SbF3 (P63/mmc) was studied in LDA, where its electron effective mass equals 4.82 m_e.